Simulation summary

Cd1 Hg1 Se2 in No. 160
functional: rev-vdW-DF2
average volume per atom: 30.2 Å3/atom

Mg1 Te4 Zn3 in No. 115
functional: PET-OMAD-S (machine-learned potential)
formation energy per atom: -0.50 eV per atom

Al1 Ge1 Ni1 in No. 216, uniaxial [110] strain of +1.6%
functional: HSE06
frequency of the lowest Γ-point optical mode (negative values denote imaginary frequencies): 203.1 cm-1

dipotassium diselenide (KSe) in No. 194, constrained to the KTe lattice
functional: PBEsol
remark: without LO-TO splitting
ω_max(Γ): 250 cm-1